First-principles data

Calculations on monoclinic In<sub>2</sub>Zr<sub>3</sub>Te<sub>6</sub> (space group C2/m, No. 12) with HSE06 yield a calculated band gap with spin-orbit coupling of 0.00 eV. With r²SCAN+rVV10, we obtain for rhombohedral Rb<sub>4</sub>PaPu<sub>3</sub>S<sub>8</sub> (space group R-3m, No. 166) a calculated band gap with spin-orbit coupling of 0.00 eV. With r²SCAN, we obtain for orthorhombic La<sub>3</sub>RhSn (space group Amm2, No. 38) a calculated band gap with spin-orbit coupling of 0.00 eV. Calculations on monoclinic YPd<sub>2</sub>Au<sub>6</sub> (space group C2/m, No. 12) with r²SCAN yield a calculated band gap with spin-orbit coupling of 0.00 eV. With r²SCAN, we obtain for Ag5Au6Bi (space group Immm) a calculated band gap with spin-orbit coupling of 0.00 eV. Calculations on orthorhombic ZrAt<sub>2</sub>Cl (space group Cmcm, No. 63) with HSE06 yield a calculated band gap with spin-orbit coupling of 0.00 eV. Calculations on In5Sn (space group R32) with r²SCAN yield a calculated band gap with spin-orbit coupling of 0.00 eV. With r²SCAN, we obtain for Zr6NiIr5 (space group Immm) a calculated band gap with spin-orbit coupling of 0.00 eV. Calculations on Pa2Os3Si (space group R-3m) with r²SCAN yield a calculated band gap with spin-orbit coupling of 0.00 eV. With HSE06, we obtain for orthorhombic GeTeSe (space group Pmm2, No. 25) a calculated band gap with spin-orbit coupling of 0.00 eV. With HSE06, we obtain for monoclinic Ba<sub>3</sub>Sn<sub>2</sub>Bi<sub>2</sub> (space group C2/m, No. 12) a calculated band gap with spin-orbit coupling of 0.00 eV. Calculations on tetragonal Ba<sub>2</sub>SrPt<sub>4</sub>Sn<sub>3</sub> (space group P-4m2, No. 115) with r²SCAN yield a calculated band gap with spin-orbit coupling of 0.00 eV. Calculations on monoclinic Ca<sub>3</sub>Mg<sub>7</sub>Ir<sub>4</sub> (space group C2/m, No. 12) with r²SCAN yield a calculated band gap with spin-orbit coupling of 0.00 eV. With r²SCAN, we obtain for tetragonal Ni<sub>7</sub>InSb<sub>2</sub> (space group I4/mmm, No. 139) a calculated band gap with spin-orbit coupling of 0.00 eV. With HSE06, we obtain for cubic Cu<sub>6</sub>MnTaSe<sub>8</sub> (space group F-43m, No. 216) a calculated band gap with spin-orbit coupling of 0.53 eV. With r²SCAN, we obtain for Ca7Sn2GeN2 (space group Cmmm) a calculated band gap with spin-orbit coupling of 0.00 eV. Calculations on tetragonal Ba<sub>2</sub>RhPd<sub>3</sub>Sn<sub>4</sub> (space group P-4m2, No. 115) with r²SCAN yield a calculated band gap with spin-orbit coupling of 0.00 eV. Calculations on tetragonal La<sub>2</sub>Y<sub>2</sub>Pb<sub>2</sub>C (space group I4/mmm, No. 139) with HSE06 yield a calculated band gap with spin-orbit coupling of 0.00 eV. Calculations on tetragonal Pd<sub>4</sub>Au<sub>5</sub>Zn (space group P4/mmm, No. 123) with r²SCAN yield a calculated band gap with spin-orbit coupling of 0.00 eV. Calculations on Rh4Zn3Sn (space group P4/mmm) with r²SCAN yield a calculated band gap with spin-orbit coupling of 0.00 eV. With HSE06, we obtain for monoclinic Pd<sub>4</sub>BBi (space group C2/c, No. 15) a calculated band gap with spin-orbit coupling of 0.00 eV. Calculations on triclinic Bi<sub>4</sub>Mg(P<sub>2</sub>O<sub>7</sub>)<sub>4</sub> (space group P1, No. 1) with r²SCAN yield a calculated band gap with spin-orbit coupling of 0.00 eV. Calculations on tetragonal TiNbPt<sub>6</sub> (space group P4/mmm, No. 123) with r²SCAN yield a calculated band gap with spin-orbit coupling of 0.00 eV. Calculations on tetragonal HfPd<sub>5</sub>In<sub>4</sub> (space group P4/mmm, No. 123) with r²SCAN yield a calculated band gap with spin-orbit coupling of 0.00 eV. With HSE06, we obtain for Mo2SbSe2 (space group P21/m) a calculated band gap with spin-orbit coupling of 0.00 eV. With r²SCAN, we obtain for hexagonal Hf<sub>3</sub>FeAl<sub>3</sub>Ge<sub>2</sub> (space group P-62m, No. 189) a calculated band gap with spin-orbit coupling of 0.00 eV. Calculations on orthorhombic Ba<sub>2</sub>BiSnS<sub>5</sub> (space group Cmc2<sub>1</sub>, No. 36) with HSE06 yield a calculated band gap with spin-orbit coupling of 0.00 eV. Calculations on tetragonal Pd<sub>7</sub>SnBi<sub>2</sub>P<sub>2</sub> (space group I4/mmm, No. 139) with r²SCAN yield a calculated band gap with spin-orbit coupling of 0.00 eV. With r²SCAN, we obtain for triclinic Ba<sub>2</sub>Sn<sub>8</sub>Bi (space group P-1, No. 2) a calculated band gap with spin-orbit coupling of 0.00 eV. Calculations on triclinic Cu<sub>6</sub>AuAl<sub>2</sub> (space group P-1, No. 2) with r²SCAN yield a calculated band gap with spin-orbit coupling of 0.00 eV. Calculations on monoclinic SrZr<sub>4</sub>Te<sub>8</sub> (space group C2/m, No. 12) with HSE06 yield a calculated band gap with spin-orbit coupling of 0.00 eV. Calculations on hexagonal Yb<sub>5</sub>Ru<sub>19</sub>P<sub>12</sub> (space group P-62m, No. 189) with r²SCAN yield a calculated band gap with spin-orbit coupling of 0.00 eV.